Formula & Symmetry & System & Theory & Remark & Result \\
\hline
MoPd$_{3}$ & R$\bar{3}$m & - & r²SCAN & - & a-axis lattice constant 2.767 Å; lattice parameter c 27.10 Å; calculated density 11.51 g/cm³; average nearest-neighbour interatomic distance 2.734 Å \\
Pb4Ga4GeS12 & P-421c & +3.6% biaxial strain in the (001) plane, other dimensions held & HSE & - & average nearest-neighbour interatomic distance 2.377 Å; shortest Pb nearest-neighbour distance 2.780 Å; maximum first-shell Pb–neighbour separation r$_{max}$ 3.897 Å \\
W$_{2}$MoS$_{2}$Se$_{4}$ & P3m1 & - & mTASK & - & theoretical E$_{g}$^dir 0.837 eV \\
Na$_{2}$PbSiSe$_{4}$ & I$\bar{4}$2m & - & MGGAC & - & energy at which optical absorption first reaches 10 per micrometre 2.172 eV; power reflection coefficient at 589 nm 26.48 %; n(589 nm) 3.111; extinction coefficient at 589 nm 0.159; n(193 nm) 1.797; extinction coefficient at 193 nm 1.224 \\
AlCo$_{3}$ & Pm$\bar{3}$m & under biaxial strain of +1.5% in the (001) plane & GGA-PBEsol & - & mean atomic volume 11.0 Å³ per atom \\
CrC$_{2}$ & P6/mmm & - & DFT-LDA & not the ground state & spin polarization around the Fermi energy 27.53 % \\
BaGeAs$_{2}$O$_{8}$ & C2/m & - & GGA-PBEsol & - & Voigt–Reuss–Hill shear modulus 42.27 GPa; Young's modulus (Voigt–Reuss–Hill average) 104.2 GPa; VRH Poisson's ratio 0.233; polycrystalline P-wave velocity 5.029 km s⁻¹; v$_{t}$ (polycrystal) 2.967 km s⁻¹ \\
SrCaBi6 & Cmmm & Cmmm order & r²SCAN & doubtful: it includes the strain energy of another functional's geometry & total energy with respect to the P4/mmm-ordered phase 0.099 meV per atom \\